Computed values

rev-vdW-DF2 run on NO on the (110) surface of molybdenum precovered with 10.7 CO species per nm², 1.12 nm² cell finished: Bader charge on the adsorbate (net) = -1.28 e, work function change upon adsorption, ΔΦ = 0.15 eV, top harmonic vibrational frequency of the adsorbed species = 795 cm⁻¹
rev-vdW-DF2 run on Ir(MeCp)(cod) adsorbed on Ir(111) precovered with 3.7 N per nm², 1.61 nm² cell, cod: 1,5-cyclooctadiene finished: Bader charge on the adsorbate (net) = 0.44 e, work function change upon adsorption, ΔΦ = -1.63 eV, top harmonic vibrational frequency of the adsorbed species = 3136 cm⁻¹